[DFT-HSE06] tetragonal SrPtAuSn2 intermetallic (P4/nmm, tetragonal) (remark: doubtful: it includes the strain energy of another functional's geometry): E_form = -0.75 eV/atom
[DFT-r2SCAN] tetragonal manganese gallium germanide MnGaGe (P4/nmm, tetragonal), Pt_Ge center, sublattice concentration 1/8 (remark: doubtful: it includes the strain energy of another functional's geometry): substitution energy = -0.98 eV